DFT results

| crystal | symmetry | theory | result |
|---|---|---|---|
| Li3RhH6 | Pnma | DFT-r2SCAN | conduction-band density-of-states effective mass 0.82 mₑ; effective density of states for electrons at T = 300 K 1.9e+19 cm^-3; gap to the next-higher conduction band 0.07 eV; effective mass of holes 1.1 mₑ; valence-band density-of-states effective mass 1.9 mₑ; effective DOS N<sub>v</sub> (T = 300 K) 6.5e+19 cm^-3 |
| MgH4S2I2 | Cmm2 | r2SCAN+rVV10 | conduction-band density-of-states effective mass 1.8 mₑ; effective density of states for electrons at T = 300 K 5.8e+19 cm^-3; gap to the next-higher conduction band 0.01 eV; effective mass of holes 0.99 mₑ; valence-band density-of-states effective mass 1.2 mₑ; effective DOS N<sub>v</sub> (T = 300 K) 3.5e+19 cm^-3 |
| Be<sub>3</sub>P<sub>2</sub> (beryllium phosphide) | P4<sub>2</sub>/nmc | DFT-r2SCAN | conduction-band density-of-states effective mass 0.34 mₑ; effective density of states for electrons at T = 300 K 5.1e+18 cm^-3; gap to the next-higher conduction band 0.06 eV; effective mass of holes 0.38 mₑ; valence-band density-of-states effective mass 1.1 mₑ; effective DOS N<sub>v</sub> (T = 300 K) 3.1e+19 cm^-3 |
| SrNpN3 | C2/m | DFT-r2SCAN | conduction-band density-of-states effective mass 21 mₑ; effective density of states for electrons at T = 300 K 2.4e+21 cm^-3; gap to the next-higher conduction band 0.15 eV; effective mass of holes 0.40 mₑ; valence-band density-of-states effective mass 1.2 mₑ; effective DOS N<sub>v</sub> (T = 300 K) 3.3e+19 cm^-3 |
| natisite-type Li<sub>2</sub>TiGeO<sub>5</sub> | - | DFT-r2SCAN | conduction-band density-of-states effective mass 5.6 mₑ; effective density of states for electrons at T = 300 K 3.3e+20 cm^-3; gap to the next-higher conduction band 0.00 eV; effective mass of holes 1.7 mₑ; valence-band density-of-states effective mass 1.7 mₑ; effective DOS N<sub>v</sub> (T = 300 K) 5.7e+19 cm^-3 |
| Fr<sub>3</sub>ICl<sub>2</sub> | P-3m1 | r2SCAN+rVV10 | conduction-band density-of-states effective mass 0.34 mₑ; effective density of states for electrons at T = 300 K 5.1e+18 cm^-3; gap to the next-higher conduction band 1.42 eV; effective mass of holes 7.5 mₑ; valence-band density-of-states effective mass 10 mₑ; effective DOS N<sub>v</sub> (T = 300 K) 8.4e+20 cm^-3 |
| CsLi<sub>2</sub>LaI<sub>6</sub> | R-3 | r2SCAN+rVV10 | conduction-band density-of-states effective mass 40 mₑ; effective density of states for electrons at T = 300 K 6.3e+21 cm^-3; gap to the next-higher conduction band 0.02 eV; effective mass of holes 2.4 mₑ; valence-band density-of-states effective mass 5.2 mₑ; effective DOS N<sub>v</sub> (T = 300 K) 3e+20 cm^-3 |
| C<sub>14</sub>H<sub>16</sub>O<sub>8</sub>S | P2<sub>1</sub> | r2SCAN+rVV10 | conduction-band density-of-states effective mass 6.2 mₑ; effective density of states for electrons at T = 300 K 3.9e+20 cm^-3; gap to the next-higher conduction band 0.00 eV; effective mass of holes 4.0 mₑ; valence-band density-of-states effective mass 3.6 mₑ; effective DOS N<sub>v</sub> (T = 300 K) 1.7e+20 cm^-3 |
| β-Zr<sub>2</sub>N<sub>2</sub>S | - | DFT-r2SCAN | conduction-band density-of-states effective mass 0.75 mₑ; effective density of states for electrons at T = 300 K 1.6e+19 cm^-3; gap to the next-higher conduction band 0.38 eV; effective mass of holes 0.51 mₑ; valence-band density-of-states effective mass 0.50 mₑ; effective DOS N<sub>v</sub> (T = 300 K) 8.8e+18 cm^-3 |
| SrGdCoO4 | I4mm | r2SCAN+U | conduction-band density-of-states effective mass 2.6 mₑ; effective density of states for electrons at T = 300 K 1e+20 cm^-3; energy of the next same-spin conduction band above the lowest conduction band 0.17 eV; effective mass of holes 4.5 mₑ; valence-band density-of-states effective mass 4.9 mₑ; effective DOS N<sub>v</sub> (T = 300 K) 2.7e+20 cm^-3 |
| Ba4LaRu3O12 | Cm | DFT-r2SCAN | conduction-band density-of-states effective mass 8.5 mₑ; effective density of states for electrons at T = 300 K 6.3e+20 cm^-3; energy of the next same-spin conduction band above the lowest conduction band 0.01 eV; effective mass of holes 26 mₑ; valence-band density-of-states effective mass 10 mₑ; effective DOS N<sub>v</sub> (T = 300 K) 8.5e+20 cm^-3 |
| NaMgBr2Cl | Cmcm | DFT-r2SCAN | conduction-band density-of-states effective mass 0.32 mₑ; effective density of states for electrons at T = 300 K 4.6e+18 cm^-3; gap to the next-higher conduction band 1.47 eV; effective mass of holes 1.9 mₑ; valence-band density-of-states effective mass 2.9 mₑ; effective DOS N<sub>v</sub> (T = 300 K) 1.2e+20 cm^-3 |
| Sr<sub>4</sub>GaNbO<sub>8</sub> | P2<sub>1</sub>/c | DFT-r2SCAN | conduction-band density-of-states effective mass 5.9 mₑ; effective density of states for electrons at T = 300 K 3.6e+20 cm^-3; gap to the next-higher conduction band 0.00 eV; effective mass of holes 8.1 mₑ; valence-band density-of-states effective mass 6.9 mₑ; effective DOS N<sub>v</sub> (T = 300 K) 4.6e+20 cm^-3 |
| Ca<sub>5</sub>Si<sub>2</sub>Te<sub>2</sub> | Cmce | r2SCAN+rVV10 | conduction-band density-of-states effective mass 2.9 mₑ; effective density of states for electrons at T = 300 K 1.3e+20 cm^-3; gap to the next-higher conduction band 0.00 eV; effective mass of holes 3.4 mₑ; valence-band density-of-states effective mass 10 mₑ; effective DOS N<sub>v</sub> (T = 300 K) 8e+20 cm^-3 |
| KLiPuO3 | P21/m | DFT-r2SCAN | conduction-band density-of-states effective mass 12 mₑ; effective density of states for electrons at T = 300 K 1.1e+21 cm^-3; energy of the next same-spin conduction band above the lowest conduction band 0.00 eV; separation between the spin-up and spin-down conduction band minima 1.19 eV; effective mass of holes 2.3 mₑ; valence-band density-of-states effective mass 4.2 mₑ |
| Tl<sub>2</sub>NiBr<sub>5</sub> | I4mm | r2SCAN+U+rVV10 | conduction-band density-of-states effective mass 1.7 mₑ; effective density of states for electrons at T = 300 K 5.5e+19 cm^-3; energy of the next same-spin conduction band above the lowest conduction band 2.91 eV; separation between the spin-up and spin-down conduction band minima 1.47 eV; effective mass of holes 0.43 mₑ; valence-band density-of-states effective mass 1.5 mₑ |
| RbKIn2Cl8 | I-4 | r2SCAN+rVV10 | conduction-band density-of-states effective mass 0.61 mₑ; effective density of states for electrons at T = 300 K 1.2e+19 cm^-3; gap to the next-higher conduction band 0.95 eV; effective mass of holes 6.2 mₑ; valence-band density-of-states effective mass 11 mₑ; effective DOS N<sub>v</sub> (T = 300 K) 9.4e+20 cm^-3 |
| C<sub>8</sub>H<sub>10</sub>F<sub>3</sub>N<sub>3</sub>O<sub>4</sub> | P1 | r2SCAN+rVV10 | conduction-band density-of-states effective mass 11 mₑ; effective density of states for electrons at T = 300 K 9.2e+20 cm^-3; gap to the next-higher conduction band 0.15 eV; effective mass of holes 9.1 mₑ; valence-band density-of-states effective mass 8.1 mₑ; effective DOS N<sub>v</sub> (T = 300 K) 5.8e+20 cm^-3 |
| Na<sub>3</sub>OsCl<sub>8</sub> | C222 | r2SCAN+rVV10 | conduction-band density-of-states effective mass 7.5 mₑ; effective density of states for electrons at T = 300 K 5.2e+20 cm^-3; energy of the next same-spin conduction band above the lowest conduction band 0.00 eV; effective mass of holes 2.5 mₑ; valence-band density-of-states effective mass 9.1 mₑ; effective DOS N<sub>v</sub> (T = 300 K) 6.9e+20 cm^-3 |
| Li<sub>2</sub>AgTiF<sub>8</sub> | Cmmm | DFT-r2SCAN | conduction-band density-of-states effective mass 16 mₑ; effective density of states for electrons at T = 300 K 1.6e+21 cm^-3; energy of the next same-spin conduction band above the lowest conduction band 1.98 eV; effective mass of holes 4.2 mₑ; valence-band density-of-states effective mass 14 mₑ; effective DOS N<sub>v</sub> (T = 300 K) 1.3e+21 cm^-3 |
| HgSH | P2<sub>1</sub>/c | r2SCAN+rVV10 | conduction-band density-of-states effective mass 2.3 mₑ; effective density of states for electrons at T = 300 K 8.9e+19 cm^-3; gap to the next-higher conduction band 0.00 eV; effective mass of holes 0.43 mₑ; valence-band density-of-states effective mass 0.62 mₑ; effective DOS N<sub>v</sub> (T = 300 K) 1.2e+19 cm^-3 |
| Cs2BaNb2O7 | C2/m | DFT-r2SCAN | conduction-band density-of-states effective mass 1.6 mₑ; effective density of states for electrons at T = 300 K 4.9e+19 cm^-3; gap to the next-higher conduction band 0.07 eV; effective mass of holes 3.4 mₑ; valence-band density-of-states effective mass 6.6 mₑ; effective DOS N<sub>v</sub> (T = 300 K) 4.3e+20 cm^-3 |
| CsLiPaS<sub>3</sub> | Cmcm | r2SCAN+rVV10 | conduction-band density-of-states effective mass 12 mₑ; effective density of states for electrons at T = 300 K 1.1e+21 cm^-3; energy of the next same-spin conduction band above the lowest conduction band 0.00 eV; valence-band density-of-states effective mass 25 mₑ; effective DOS N<sub>v</sub> (T = 300 K) 3.1e+21 cm^-3; valence-band separation E<sub>v1</sub> − E<sub>v2</sub> within the VBM spin channel 0.00 eV |
| Bi<sub>2</sub>GeO<sub>5</sub> | Cmc2<sub>1</sub> | DFT-r2SCAN | conduction-band density-of-states effective mass 0.62 mₑ; effective density of states for electrons at T = 300 K 1.2e+19 cm^-3; gap to the next-higher conduction band 1.10 eV; effective mass of holes 2.0 mₑ; valence-band density-of-states effective mass 2.8 mₑ; effective DOS N<sub>v</sub> (T = 300 K) 1.2e+20 cm^-3 |
| Cu<sub>2</sub>MgTiS<sub>4</sub> | I-42m | DFT-r2SCAN | conduction-band density-of-states effective mass 1.0 mₑ; effective density of states for electrons at T = 300 K 2.6e+19 cm^-3; gap to the next-higher conduction band 0.29 eV; effective mass of holes 1.9 mₑ; valence-band density-of-states effective mass 3.0 mₑ; effective DOS N<sub>v</sub> (T = 300 K) 1.3e+20 cm^-3 |
| CaAg<sub>2</sub>GeS<sub>4</sub> | I-42m | DFT-r2SCAN | conduction-band density-of-states effective mass 0.26 mₑ; effective density of states for electrons at T = 300 K 3.3e+18 cm^-3; gap to the next-higher conduction band 1.30 eV; effective mass of holes 0.42 mₑ; valence-band density-of-states effective mass 0.53 mₑ; effective DOS N<sub>v</sub> (T = 300 K) 9.7e+18 cm^-3 |
| CuCrO2 | P63/mmc | r2SCAN+U | conduction-band density-of-states effective mass 3.3 mₑ; effective density of states for electrons at T = 300 K 1.5e+20 cm^-3; energy of the next same-spin conduction band above the lowest conduction band 0.00 eV; effective mass of holes 3.3 mₑ; valence-band density-of-states effective mass 9.2 mₑ; effective DOS N<sub>v</sub> (T = 300 K) 7e+20 cm^-3 |
| Cs<sub>2</sub>H<sub>2</sub>Cl<sub>3</sub>F | Fmm2 | r2SCAN+rVV10 | conduction-band density-of-states effective mass 0.48 mₑ; effective density of states for electrons at T = 300 K 8.4e+18 cm^-3; gap to the next-higher conduction band 0.75 eV; effective mass of holes 1.8 mₑ; valence-band density-of-states effective mass 4.0 mₑ; effective DOS N<sub>v</sub> (T = 300 K) 2e+20 cm^-3 |
| Ca<sub>2</sub>CrZrO<sub>6</sub> | P2<sub>1</sub>/c | r2SCAN+U | conduction-band density-of-states effective mass 5.7 mₑ; effective density of states for electrons at T = 300 K 3.4e+20 cm^-3; energy of the next same-spin conduction band above the lowest conduction band 0.00 eV; separation between the spin-up and spin-down conduction band minima 1.38 eV; effective mass of holes 5.3 mₑ; valence-band density-of-states effective mass 8.1 mₑ |
| Fe<sub>4</sub>O<sub>3</sub>F<sub>5</sub> | Imm2 | r2SCAN+U | conduction-band density-of-states effective mass 18 mₑ; effective density of states for electrons at T = 300 K 1.9e+21 cm^-3; energy of the next same-spin conduction band above the lowest conduction band 0.18 eV; separation between the spin-up and spin-down conduction band minima 0.12 eV; effective mass of holes 12 mₑ; valence-band density-of-states effective mass 13 mₑ |
| Zn<sub>2</sub>SnS<sub>4</sub> | P-42m | DFT-r2SCAN | conduction-band density-of-states effective mass 0.25 mₑ; effective density of states for electrons at T = 300 K 3.2e+18 cm^-3; gap to the next-higher conduction band 1.62 eV; effective mass of holes 0.96 mₑ; valence-band density-of-states effective mass 1.2 mₑ; effective DOS N<sub>v</sub> (T = 300 K) 3.1e+19 cm^-3 |
| CaGeO<sub>3</sub> (calcium metagermanate) | C2/c | DFT-r2SCAN | conduction-band density-of-states effective mass 0.45 mₑ; effective density of states for electrons at T = 300 K 7.5e+18 cm^-3; gap to the next-higher conduction band 1.49 eV; effective mass of holes 3.2 mₑ; valence-band density-of-states effective mass 3.9 mₑ; effective DOS N<sub>v</sub> (T = 300 K) 1.9e+20 cm^-3 |